DFT results

| Crystal | System | Method | Longest Mo-P bond length in the adsorbate [Å] | Longest F-P bond length in the adsorbate [Å] |
|---|---|---|---|---|
| Mo(PF3)6 adsorbed on Mo(110) precovered with 6.8 NH per nm² | 1.75 nm² cell | rev-vdW-DF2 | 2.38 | 1.58 |